DFT results

Sn2GeSiO8 (Cmmm), neutral Sn-site vacancy, 24-atom supercell, referenced to the pure elements by DFT (PBEsol) (remark: doubtful) → E_f 10.26 eV
InGaSe2 (P3m1), 2D form, 1 monolayer by r²SCAN+D3(BJ) → calculated smallest valence-to-conduction band gap at the same k-point 2.106 eV
VSe2 (P-3m1), biaxially strained by +1.5% in the (0001) plane by r2SCAN meta-GGA → average DOS within approximately ±0.4 eV of the Fermi level 0.506 states/eV per atom, highest spin moment of any atom 1.180 μ_B
HfTa2Nb3N6 (Pm), neutral interstitial C, 24-atom supercell, referenced to the pure elements by DFT (PBEsol) → E_f 4.71 eV